DFT results

Ag3F2I (C2/m); DFT (r2SCAN); electron density of states mass 0.30 m_e; effective density of conduction states at 300 K 4.1e+18 per cm³; distance to the next conduction band 1.72 eV; hole mass 3.6 m_e; hole density of states mass 7.3 m_e; effective density of valence states at 300 K 4.9e+20 per cm³
Ge2TeSe (R-3m); DFT (r2SCAN); electron density of states mass 0.75 m_e; effective density of conduction states at 300 K 1.6e+19 per cm³; distance to the next conduction band 0.00 eV; hole mass 0.035 m_e; hole density of states mass 0.10 m_e; effective density of valence states at 300 K 7.9e+17 per cm³